orthorhombic Sn₆FeY₂ in No. 65 | r²SCAN | mean atomic volume: 24.8 Å³/atom
Ba8SrPd4 in C2/m | r²SCAN | mean atomic volume: 46.7 Å³/atom